Simulation summary

| Crystal | System | Method | Remark | Result |
|---|---|---|---|---|
| Se vacancy with added 2 H near the interface of amorphous Al2O3 on monolayer WSe2 | defect depth 1.6 Å from interface 1, host monolayer WSe2 | HSE06+D3(BJ) | one site in one model; this method missed its lab check | Fermi-contact term A_iso for W-183, atom of highest spin density, q = +1 -2.0 MHz |
| tungsten on the gallium site with added hydrogen near the interface of a-SiO2 on a-InGaZnO4 | distance from interface 1 into the amorphous InGaZnO4: 0.3 Å | HSE06 hybrid DFT | one site in one model; the passivant doesn't stay bonded at the defect; its depth differs with its charge; this method missed its lab check | Fermi-contact term A_iso for W-183, atom of highest spin density, q = +3 -87.4 MHz |